SevenNet-0 (machine-learned potential) gives MgBeZn2S4 (space group P3m1) a bulk modulus K of 67 GPa.

PBEsol gives calcite LuBO3 (space group R-3c) a bulk modulus K of 155 GPa.

HSE06 predicts that CaScCu2Ga2 (space group P-3m1) has a bulk modulus K of 66 GPa.

SevenNet-0 (machine-learned potential) gives Zn2Ga3InO8 (space group R-3m) a bulk modulus K of 159 GPa.

MACE-MPA-0 (machine-learned potential) gives Sn2AsS (space group R-3m) a bulk modulus K of 55 GPa.

PBEsol predicts that PdNi5 (space group Cmmm) has a bulk modulus K of 222 GPa.

CHGNet 0.3.0 (machine-learned potential) gives Na2Fe2OS2 (space group I4/mmm) a bulk modulus K of 50 GPa.

HSE06 predicts that Hf2ZrN (space group Cmmm) has a bulk modulus K of 146 GPa.

PBEsol predicts that Nb2W4Mo3 (space group P-3m1) has a bulk modulus K of 275 GPa.

PBEsol gives Ti2ZrNi4Sb4 (space group I-42m) a bulk modulus K of 125 GPa.

Stillinger-Weber (force field) predicts that Zn4SSeTe2 (space group Amm2) has a bulk modulus K of 82 GPa.

MACE-MPA-0 (machine-learned potential) gives Mg3Zn3S2Se2Te2 (space group P1) a bulk modulus K of 47 GPa.

PET-MAD-S 1.6 (machine-learned potential) predicts that Mg3Pt3Ge (space group R-3m) has a bulk modulus K of 110 GPa.

rVV10 gives HfSn3S3Se5 (space group P3m1) a bulk modulus K of 35 GPa.

PET-OMat-S (machine-learned potential) gives LaTiNiAs2 (space group I-4m2) a bulk modulus K of 87 GPa.

r2SCAN gives Li2PdCu9 (space group P-3m1) a bulk modulus K of 127 GPa.

r2SCAN predicts that InGaPSb (space group P2221) has a bulk modulus K of 59 GPa.

LDA gives In5As4Sb (space group R3m) a bulk modulus K of 56 GPa.

PBEsol gives TiMnGa (space group I4mm) a bulk modulus K of 173 GPa.

PET-OMat-S+D3(BJ) (machine-learned potential) gives Ag2SrI4 (space group C2/m) a bulk modulus K of 17 GPa.

PET-OMAD-S (machine-learned potential) predicts that SrY3Zn2 (space group P4/mmm) has a bulk modulus K of 36 GPa.

PET-OMat-S (machine-learned potential) predicts that Sr2AuSb (space group P4/mmm) has a bulk modulus K of 36 GPa.

PBEsol predicts that In5SnBi3Te (space group P1) has a bulk modulus K of 35 GPa.

MACE-MPA-0 (machine-learned potential) gives Sn2GeSe3 (space group P3m1) (remark: doubtful) a bulk modulus K of 51 GPa.